Simulation summary

| compound | space group | system | theory | surface energy [J/m2] |
|---|---|---|---|---|
| trigonal Zr10Ga6N | No. 162 | (10-11) facet, slab thickness = 8.7 Å | GGA-PBEsol | 1.9 |
| Cd2HgSSe2 | Cmc21 | (100) surface, 12.8 Å film | GGA-PBEsol | 0.3 |
| Sr3Au2Sn2 | C2/m | (001) surface, 15.1 Å film | PET-OMat-S (machine-learned potential) | 0.6 |
| tetragonal SrScAs | No. 129 | (100) facet, slab thickness = 6.4 Å | r²SCAN+D3(BJ)-ATM | 0.9 |